We ran PET-MAD-S 1.6 (machine-learned potential) on Ba3AgAu3In2 in Cm and found that its cell volume per atom is 29.5 A^3/atom.

We ran PET-MAD-S 1.6 (machine-learned potential) on orthorhombic CdHg₃S₂Te₂ in Amm2 and found that its cell volume per atom is 30.5 A^3/atom.